Calculated properties

zinc-blende Si0.5Ge0.5, fluorine–vacancy defect pair (F_i–Va_Ge), an ordered alloy, net spin 0 μB at charge +1 and 1 μB at charge 0 / DD-r²SCAN (remark: the same atoms are lower as another defect; one charge is never the lowest (negative U); such values missed their lab check) / Eem^vert (e⁻ capture, initial q = +1) 0.85 eV / vertical excitation energy from the VBM to the defect level, initial charge state +1 0.25 eV
aqueous cleavage of the Si-N bond of Si(OPO(OH)2)(OH)2-NHSiH3 (a cluster model of nitride in phosphoric acid) by H3PO4, 3 further explicit waters, etchant at 1 mol/L, associative path / ωB97M-V/SMD//B3LYP-D4 (remark: this method missed its lab check; ωB97M-V's Si-N barriers are far below those from measured etch rates) / gas-phase electronic energy term in the Gibbs free energy barrier ΔG‡ at 25 °C 97.4 kJ mol⁻¹ / solvation part of ΔG_act (continuum model, T = 25 °C) -61.5 kJ mol⁻¹ / ΔZPVE term in ΔG‡ (25 °C) -4.1 kJ mol⁻¹ / thermal enthalpy contribution to the Gibbs free energy of activation at 25 °C -1.9 kJ mol⁻¹ / −TΔ‡S (25 °C) 3.0 kJ mol⁻¹
reaction CHF=CH(g) → C2H2(g) + F(g), parent molecule: 2-fluorovinyl radical / B2GP-PLYP-D3(BJ)//ωB97X-D3(BJ) (remark: not checked against measurements) / bond dissociation energy at 0 K 1.86 eV
isolated neutral B–Ni atom pair, lowest electronic state found / scalar-relativistic r²SCAN / highest occupied one-electron energy level at an internuclear separation of 0.35 Å -4.92 eV / highest occupied one-electron energy level at an internuclear separation of 0.4 Å -4.89 eV / highest occupied one-electron energy level at an internuclear separation of 0.45 Å -4.84 eV / highest occupied one-electron energy level at an internuclear separation of 0.5 Å -4.79 eV / highest occupied one-electron energy level at an internuclear separation of 0.6 Å -4.19 eV / highest occupied one-electron energy level at an internuclear separation of 0.7 Å -3.73 eV
pristine W(110), bis(tert-butylimido)bis(dimethylamido)molybdenum adsorbed on a full inhibitor layer of 3-hexyne (bound by hexyne → C6H9* + ½ H2; 3.4 per nm²), less one molecule per cell,, 1.48 nm² cell / transition-state theory on r²SCAN+rVV10 (remark: not checked against measurements; with estimated vibrations) / Arrhenius parameter Ea of molecular desorption at 250 °C 0.83 eV / log10 of the pre-exponential factor for molecular desorption in s⁻¹ at 250 °C 19.7 / log10 of the rate coefficient for molecular desorption in s⁻¹ at 150 °C 9.9 / log10 of the rate coefficient for molecular desorption in s⁻¹ at 250 °C 11.8 / log10 of the rate coefficient for molecular desorption in s⁻¹ at 350 °C 13.0
parallel-plate capacitor of wurtzite-type Al0.67Sc0.33N(0001) with both Al(111) plates grounded, 8 cation planes thick, ordered alloy with zigzag chains of the rarer cation, fcc Al strained to fit the film, abrupt single-domain model, with 1 N added for each outermost cation at its top interface / LDA on r²SCAN+rVV10 geometries (remark: not checked against measurements; an electrode reconstructed; a band edge is near the Fermi level in r2SCAN+rVV10, so carriers may spill into the film) / shift in the average of the top and bottom electron barriers on switching the polarization from down to up -0.75 eV
OH-terminated amorphous SiO2 (4.1 OH nm⁻²), reaction O-H* + RuO4 → O-RuO3(OH)* at a full inhibitor layer of methanesulfonic acid (bound by MeSO3H + OH* → CH3SO3* + H2O; 3.4 per nm²), 1.45 nm² cell, gas at 10 Pa / transition-state theory on rev-vdW-DF2//r²SCAN+rVV10 (remark: not checked against measurements; one patch of a glass that a learned potential made; the product can fall back, so it assumes a further step that takes 1 s; the slab has a lower form; with estimated vibrations) / log10 of the site-normalized net reaction rate in s⁻¹ at 150 °C, with competing channels neglected -31.7 / log10 of the site-normalized net reaction rate in s⁻¹ at 250 °C, with competing channels neglected -27.9 / log10 of the site-normalized net reaction rate in s⁻¹ at 350 °C, with competing channels neglected -25.4
ZrO2(-111) (monoclinic, clean surface), F atom (bonded to 2 Zr of the surface) of reacted hexafluorobutadiene (split into C4F4 (on O and Zr) and 2 × F (on Zr)), coverage 0.75 per nm² / HSE06 ΔSCF on r²SCAN+rVV10 geometries (remark: its lab check passed, but had no case like this; other products may be lower) / F 1s binding energy (referenced to the vacuum level of the adsorbate-free surface, calibrated to one measured line) 688.95 eV
amorphous Ta2O5 with 4.7 OH per nm², reaction C3H9Si* + H2 → C3H10Si + H* at a full inhibitor layer of (dimethylamino)trimethylsilane (bound by SiMe3(NMe2) + H* → SiC3H9* + C2H7N; 3.9 per nm²), 1.27 nm² cell, gas at 10 Pa / transition-state theory on ωB97M-V//r²SCAN+rVV10 (remark: r2SCAN+rVV10 missed its lab check on layers' densities and losses; one patch of a glass that a learned potential made; the slab has a lower form; with estimated vibrations) / log10 of the first-order rate constant for reaction of the adsorbed species, in s⁻¹, at 250 °C -14.2
ZnInGaO4 [R3m], Sb on In's site, ordered model, charge +2, no free-carrier scattering, 1e20 defects/cm³ / r²SCAN + T-matrix and Boltzmann transport (remark: this method missed its lab check on dopants that give free carriers; the real, disordered material conducts heat much less well) / mode-averaged phonon scattering rate at 0.5 THz due solely to defect-induced mass disorder 5.7e-05 ns⁻¹ / mode-averaged phonon scattering rate at 1 THz due solely to defect-induced mass disorder 0.00090 ns⁻¹ / mode-averaged phonon scattering rate at 1.5 THz due solely to defect-induced mass disorder 0.0054 ns⁻¹ / mode-averaged phonon scattering rate at 2 THz due solely to defect-induced mass disorder 0.019 ns⁻¹ / mode-averaged phonon scattering rate at 3 THz due solely to defect-induced mass disorder 1.3 ns⁻¹ / mode-averaged phonon scattering rate at 4 THz due solely to defect-induced mass disorder 0.46 ns⁻¹
net ALD reaction MoI4(g) + 4/3 NH3(g) → Mo(s) + 4 HI(g) + 2/3 N2(g) / RPBE//rev-vdW-DF2 (remark: this method missed its lab check, putting depositions too far uphill) / reaction energy (electronic) 2.20 eV / reaction free energy at 200 °C with each gas at 1 bar 0.33 eV / reaction free energy at 300 °C with each gas at 1 bar 0.05 eV / reaction free energy at 400 °C with each gas at 1 bar -0.24 eV
Cl/Si(100)-(2×1) (1 ML, one Cl per dimer atom), O atom (in C2HF3O2; bonded to C, and to Si of the surface) of reacted CF3COOH (inserted into a surface Si-Si bond), coverage 0.85 per nm² / HSE06 ΔSCF on r²SCAN+rVV10 geometries (remark: not checked against measurements; other products may be lower) / O 1s core-electron binding energy shift (ΔCEBE) relative to O bound to C in an isolated CF3COOH molecule -1.85 eV
amorphous 2:1:1 indium-gallium-zinc oxide, Zn atom (bonded to 5 O at 1.93 to 2.21 Å), defect-free, quenched sample 5 / LAK on r²SCAN geometries (remark: such values missed their lab check; a learned potential made the glass) / nuclear quadrupole coupling constant C_Q of ⁶⁷Zn -26.3 MHz
decomposition of adsorbed CoH(PF2)(PF3) to adsorbed CoH(PF2) and adsorbed PF3 on Al/Co-terminated CoAl(110) / optB88-vdW//rev-vdW-DF2 (remark: the same calculation in rev-vdW-DF2 missed its lab check; an earlier saddle may be higher) / activation energy from the adsorbed reactant 0.72 eV
hydroxylated bixbyite In2O3(111) surface with 3.4 bridging OH groups per nm², Si atom (in C3H9Si; bonded to 3 C, and to O of the surface) of the adsorbed product of the step O-H* + SiMe3(NMe2) → O-SiMe3* + HNMe2, coverage 0.56 per nm² / r²SCAN ΔSCF on r²SCAN+rVV10 geometries (remark: its lab check passed, but had no case like this; the product may have lower forms) / Si 2p3/2 binding energy (referenced to the vacuum level of the adsorbate-free surface, calibrated to one measured line) 104.87 eV
Al-terminated RuAl(100) surface reaction Cp → cyclo[CCHCHCHCH] + H (all species adsorbed) / optB88-vdW//rev-vdW-DF2 (remark: the same calculation in rev-vdW-DF2 missed its lab check) / activation energy from the adsorbed reactant 1.67 eV
Ge (Fd-3m) with B on 0.781% of the Ge sites (3.4×10²⁰ cm⁻³), periodic array of neutral dopants, at the undoped r2SCAN lattice, no spin-orbit coupling, conduction band edge taken at L / TASK on r²SCAN geometries (remark: the same calculation in HSE06 missed its lab check) / optical band gap widening of the undoped host with the same number of holes in the rigid-band model 0.450 eV / conductivity effective mass of the undoped host with the same number of holes in the rigid-band model 0.249 m_0 / unscreened plasma energy of the undoped host in the rigid-band approximation at the same hole concentration 1.38 eV
barium copper phosphide BaCu2P4 [No. 70], r2SCAN structure, axes a < b < c / HSE06 + Boltzmann transport with a constant mean free path (remark: not checked against measurements; its Fermi surface is small, so slight doping could change this greatly) / [ρ(B) − ρ(0)]/ρ(0) (orbital, B ⊥ J, mean of three axes, Bλ = 100 T nm) 2.6 % / [ρ(B) − ρ(0)]/ρ(0) (orbital, B ⊥ J, mean of three axes, Bλ = 1000 T nm) 200 % / ordinary (orbital) longitudinal magnetoresistance averaged over three axes at a field–mean-free-path product of 100 T nm 0.071 % / ordinary (orbital) longitudinal magnetoresistance averaged over three axes at a field–mean-free-path product of 1000 T nm 1.3 %
crystalline silicon (Fd-3m) doped to 1.5×10²¹ cm⁻³ with substitutional gallium (3.12 atomic percent), periodic array of neutral dopants, at the undoped r2SCAN lattice, no spin-orbit coupling / HSE06 on r²SCAN geometries (remark: this method missed its lab check) / calculated doped-minus-undoped band gap difference using the host-like band edges -0.129 eV
amorphous ternary oxide containing gallium and zinc in a mole ratio of 1 to 5, Zn atom (bonded to 4 O; 3.86 Å from the defect) at an O vacancy holding one H (charge +1; as H on metal; the missing O was bonded to 1 Ga and 2 Zn; nearest metals Ga at 1.9 Å, Zn at 2.0 Å, Zn at 2.6 Å, Zn at 2.8 Å and Zn at 2.9 Å) / LAK on r²SCAN geometries (remark: such values missed their lab check; a learned potential made the glass; includes a lasting rearrangement of the glass) / nuclear quadrupole coupling constant C_Q of ⁶⁷Zn -20.8 MHz
amorphous 2:3:1 indium-gallium-zinc oxide, In atom (with a share of the trapped electrons; neighbours O at 2.19, 2.21, 2.35 and 2.39 Å; nearest metal Ga at 2.83 Å; 3.14 Å from the defect) at interstitial H (charge -1; as a hydroxyl; nearest metals Ga at 2.5 Å, Ga at 2.6 Å, Ga at 2.6 Å, In at 2.9 Å and In at 2.9 Å) / HSE06 ΔSCF on r²SCAN geometries (remark: not checked against measurements; a learned potential made the glass; it may ionize in a larger cell; metals trap two of the electrons, and in HSE06 such forms are almost never as stable as charge +1; without the cell's charged background, about 0.2 eV higher per unit of positive charge) / In 3d core-level binding energy shift relative to the In average in the defect-free film -0.71 eV
Hf3Ni2Si3 [Cmcm], r2SCAN structure, axes a < b < c / r²SCAN + SOC + Boltzmann transport with a constant mean free path (remark: not checked against measurements) / [ρ(B) − ρ(0)]/ρ(0) (orbital, B ⊥ J, mean of three axes, Bλ = 100 T nm) 1.6 % / [ρ(B) − ρ(0)]/ρ(0) (orbital, B ⊥ J, mean of three axes, Bλ = 1000 T nm) 34 % / ordinary (orbital) longitudinal magnetoresistance averaged over three axes at a field–mean-free-path product of 100 T nm 0.34 % / ordinary (orbital) longitudinal magnetoresistance averaged over three axes at a field–mean-free-path product of 1000 T nm 7.1 %
P at the (10-11)[1-210] symmetric tilt grain boundary in hcp Ru, substituting for Ru, 1.52 solute atoms per nm² / r2SCAN meta-GGA / min. P-Ru interatomic distance, d_min 2.45 angstrom / net atomic charge of the P solute from Bader analysis -0.37 e / solute-induced expansion normal to the boundary (relative to the clean boundary) -0.04 angstrom
SrSn3 [R-3m], r2SCAN structure / LAK / (ρ₀λ)_a, constant mean free path 28.2 ×10⁻¹⁶ Ω m² / ρ₀λ product along c (constant mean free path approximation) 27.4 ×10⁻¹⁶ Ω m² / product of bulk resistivity and electron mean free path ρ0λ (constant λ, conductivity averaged over directions) 28.0 ×10⁻¹⁶ Ω m²